PBEsol on HSE06 geometries run on aluminium nitride, zinc–zinc complex (Zn_Al–Zn_Al), charge +1, spin 3/2, about Cs symmetry, nucleus: Al with 4 N at 1.87 to 1.91 Å, 1.91 Å from the atom with the most spin, mean of 2 alike, the higher in isotropic coupling's size of 2 such finished: quadrupole coupling eQVzz/h of ²⁷Al = 4.54 MHz, net spin on the atom (in its Voronoi cell) = 0.000 electrons
HSE run on α-Al2O3 (R-3c), C on Al's site next to Mg on Al's site, charge -1, spin 1/2, about C1 symmetry, nucleus: Al with 6 O at 1.82 to 2.12 Å, 3.18 Å from the atom with the most spin finished: quadrupole coupling eQVzz/h of ²⁷Al = 5.45 MHz, field-gradient asymmetry η = 0.31, net spin on the atom (in its Voronoi cell) = 0.010 electrons, net s spin on the atom (in its PAW sphere) = 0.002 electrons, net p spin on the atom (in its PAW sphere) = 0.003 electrons, net d spin on the atom (in its PAW sphere) = 0.001 electrons